Simulation summary

wurtzite AlN (space group P63mc), Ca on Al's site next to Ge on Al's site, charge +1, spin 1/2, about C1 symmetry, nucleus: Al with 4 N at 1.86 to 1.90 Å, 1.9 Å from the atom with the most spin, the higher in isotropic coupling's size of 2 such / HSE / ²⁷Al C<sub>Q</sub>: 6.39 MHz / EFG asymmetry parameter η: 0.60 / Voronoi spin population of the atom: -0.004 electrons / net s-electron spin within the atom's projector augmented-wave sphere: -0.003 electrons / net p-electron spin within the atom's projector augmented-wave sphere: -0.006 electrons / atomic d spin population ρ<sub>d</sub> (PAW sphere): 0.003 electrons
sapphire (aluminum oxide), point defect Rh<sub>Al</sub>, charge -1, spin 1/2, about C1 symmetry, nucleus: Al with 6 O at 1.82 to 2.03 Å, 2.76 Å from the atom with the most spin / DD-PBE0 on HSE06 geometries / ²⁷Al C<sub>Q</sub>: -1.93 MHz / Voronoi spin population of the atom: -0.002 electrons